First-principles data

[HSE06] an Al vacancy near the interface of Si3N4 on the polar faces of Al0.25Ga0.75N, 5.8 Å into the Al0.25Ga0.75N from interface 1, the metal face, (0001), of Al0.25Ga0.75N against Si3N4, at a site bonded to 4 N (remark: one site in one model; this method missed its lab check): isotropic part of the 14N hyperfine tensor at the atom with the largest spin, charge state 0 = 11.4 MHz
[HSE06] O vacancy with 2 N in place of 2 O beside it near the interface of Al2O3 on cation-terminated In0.5Ga0.5As(001), 0.1 Å into the In0.5Ga0.5As from interface 1, the upper cation-terminated (001) face of In0.5Ga0.5As against Al2O3 (remark: one site in one model; this method missed its lab check): isotropic part of the 14N hyperfine tensor at the atom with the largest spin, charge state +2 = 12.8 MHz
[HSE06] vacant Al site close to the coherent, pseudomorphic Al0.5Ga0.5N/GaN(0001) interface, 3.5 Å into the Al0.5Ga0.5N from interface 2, the N face, (000-1), of GaN against Al0.5Ga0.5N, at a site bonded to 4 N (remark: one site in one model; the defect moves or rebonds away from this site; this method missed its lab check): isotropic part of the 14N hyperfine tensor at the atom with the largest spin, charge state +4 = 30.4 MHz
[HSE06] N_O near the a-Al2O3/a-InGaZn4O7 interface, 1.0 Å into the amorphous InGaZn4O7 from interface 1, at a site bonded to 1 Al + 2 Ga + 1 Zn (remark: one site in one model; this method missed its lab check): isotropic part of the 14N hyperfine tensor at the atom with the largest spin, charge state +2 = 35.1 MHz
[HSE06] O vacancy with added N near the amorphous SiO2/amorphous InGaZnO4 interface (model 2), 2.3 Å into the amorphous InGaZnO4 from interface 1 (remark: one site in one model; this method missed its lab check): isotropic part of the 14N hyperfine tensor at the atom with the largest spin, charge state +4 = 31.1 MHz
[HSE06] V_Ga near the Al2SiO5/(0001)-oriented GaN interface, 3.5 Å into the GaN from interface 1, the Ga face, (0001), of GaN against Al2SiO5, at a site bonded to 4 N (remark: one site in one model; this method missed its lab check): isotropic part of the 14N hyperfine tensor at the atom with the largest spin, charge state -1 = 19.1 MHz
[HSE06] Al vacancy in the near-interface region of SiO2 on polar-face Al0.25Ga0.75N, 3.1 Å into the Al0.25Ga0.75N from interface 1, the metal face, (0001), of Al0.25Ga0.75N against SiO2, at a site bonded to 4 N (remark: one site in one model; the defect moves or rebonds away from this site; this method missed its lab check): isotropic part of the 14N hyperfine tensor at the atom with the largest spin, charge state +2 = 21.9 MHz
[HSE06] Ga vacancy with added 2 H near the interface of Al2O3 on GaN(0001), 3.4 Å into the GaN from interface 1, the Ga face, (0001), of GaN against Al2O3 (remark: one site in one model; this method missed its lab check): isotropic part of the 14N hyperfine tensor at the atom with the largest spin, charge state 0 = 33.7 MHz
[HSE06] a Ga vacancy near the interface of SiO2 on the polar faces of GaN, 3.9 Å into the GaN from interface 2, the N face, (000-1), of GaN against SiO2, at a site bonded to 4 N (remark: one site in one model; this method missed its lab check): isotropic part of the 14N hyperfine tensor at the atom with the largest spin, charge state -2 = 36.2 MHz
[HSE06] N_O near the a-Al2O3/a-InGaZnO4 interface, 0.6 Å into the amorphous InGaZnO4 from interface 2, at a site bonded to 1 Al + 1 Ga + 1 In (remark: one site in one model; this method missed its lab check): isotropic part of the 14N hyperfine tensor at the atom with the largest spin, charge state +2 = 42.6 MHz
[HSE06] hydrogen interstitial near the heterointerface of an amorphous Al2O3 film on amorphous Si3N4, 2.4 Å into the amorphous Si3N4 from interface 2, bonded to 1 N at charge +1, bonded to 1 Si at charge -1 (remark: one site in one model; this method missed its lab check): isotropic part of the 14N hyperfine tensor at the atom with the largest spin, charge state 0 = 22.4 MHz
[HSE06+D3(BJ)] O vacancy with added N near the interface of amorphous HfO2 on monolayer MoS2, 1.1 Å into the amorphous HfO2 from interface 1 (remark: one site in one model; this method missed its lab check): isotropic part of the 14N hyperfine tensor at the atom with the largest spin, charge state +2 = 24.1 MHz
[HSE06] interstitial O near the interface of Si4O5N2 on Si(001), 2.7 Å into the amorphous Si4O5N2 from interface 1, bonded to 1 N + 1 Si at charge 0, bonded to 2 Si at charge -2 (remark: one site in one model; this method missed its lab check): isotropic part of the 14N hyperfine tensor at the atom with the largest spin, charge state -1 = 24.2 MHz
[HSE06] V_O–N complex near the a-HfO2/a-Al2O3 interface, 0.1 Å into the amorphous Al2O3 from interface 1 (remark: one site in one model; this method missed its lab check): isotropic part of the 14N hyperfine tensor at the atom with the largest spin, charge state 0 = 24.8 MHz